Calculated properties

| crystal | space group | theory | volume [Å³/atom] |
|---|---|---|---|
| ZrNiGa | P-62m, hexagonal | DFT (r2SCAN) | 15.5 |